{"compound": "LaCo2AsN", "space_group": "Cmcm", "system": "(100) surface, ending in LaCo2AsN over LaCo2AsN", "method": "r2SCAN meta-GGA", "outward displacement of the outermost La atoms relative to the slab centre [Å]": -0.22, "outward displacement of the outermost As atoms relative to the slab centre [Å]": 0.10, "outward displacement of the outermost Co atoms relative to the slab centre [Å]": -0.18, "outward displacement of the outermost N atoms relative to the slab centre [Å]": -0.12}